DFT results

At the HSE06 level, a neutral Ga-on-Sb antisite defect (GaSb) (site 1 of 4) in Ga<sub>2</sub>AlSb<sub>3</sub> [Pmm2] (24-atom host supercell) (remark: doubtful) shows a total spin moment m<sub>s</sub> of the cell of 0.500 μ_B and a highest spin moment of any atom of 0.068 μ_B. At the r2SCAN level, Sb incorporated on the Te sublattice (SbTe) in ZnGaAlSe<sub>3</sub>Te [P1] (1 of 5 replaced) shows a total spin moment m<sub>s</sub> of the cell of 1 μ_B and a highest spin moment of any atom of 0.337 μ_B. At the r2SCAN level, Sc incorporated on the Ti sublattice (ScTi) (site 3 of 3) in PbTi<sub>3</sub>O<sub>7</sub> [P2<sub>1</sub>/m] (1 of 12 replaced) (remark: doubtful: the moment doesn't fit the electron count, so bands are partly filled on this k-mesh) shows a total spin moment m<sub>s</sub> of the cell of 0.778 μ_B and a highest spin moment of any atom of 0.099 μ_B. According to r²SCAN+rVV10, Sb substituting for Te (site 1 of 4) in TaMoSe2Te2 [P3m1] (1 in 12) (remark: doubtful) has a total spin moment m<sub>s</sub> of the cell of 5 μ_B and a highest spin moment of any atom of 0.532 μ_B. At the r²SCAN+rVV10 level, a neutral missing Pb atom (VPb) in langasite-type Pb<sub>3</sub>Mn<sub>3</sub>P<sub>2</sub>TeO<sub>14</sub> (46-atom host supercell) (remark: not the ground state) shows a total spin moment m<sub>s</sub> of the cell of 28 μ_B and a highest spin moment of any atom of 4.245 μ_B. At the r²SCAN+D3(BJ)-ATM level, Bi substituting for S (site 2 of 3) in La3CuSiS7 [P63] (1 in 14) shows a total spin moment m<sub>s</sub> of the cell of 1 μ_B and a highest spin moment of any atom of 0.226 μ_B. According to BLYP, a neutral Co-on-S antisite defect (CoS) in Cs<sub>2</sub>CoS<sub>2</sub>F [P-3m1] (24-atom host supercell) has a total spin moment m<sub>s</sub> of the cell of 5 μ_B and a highest spin moment of any atom of 1.194 μ_B. According to PBEsol, Ta incorporated on the W sublattice (TaW) in RbInW<sub>2</sub>O<sub>8</sub> [P-3m1] (1 of 6 replaced) has a total spin moment m<sub>s</sub> of the cell of 1 μ_B and a highest spin moment of any atom of 0.441 μ_B.